Computed values

- La2Co2PbGe3Si2 (No. 5): PBEsol density of states N(E) averaged over approximately EF ± 0.4 eV 0.388 states/eV per atom
- 2H-YCuO2 (No. 194), (0001) biaxial strain, ε = -4.5%: G0W0+BSE median optical transition energy 6.055 eV